According to SevenNet-0 (machine-learned potential), ZnLi$_{7}$ [Fm$\bar{3}$m] has a Voigt–Reuss–Hill shear modulus of 7.96 GPa, an isotropic Young's modulus in the Voigt–Reuss–Hill (VRH) scheme of 21.19 GPa, an elastic stiffness c11 of 24.62 GPa, an elastic stiffness c12 of 19.17 GPa, an elastic stiffness c44 of 15.70 GPa and a Poisson's ratio ν$_{H}$ in the Hill approximation of 0.332.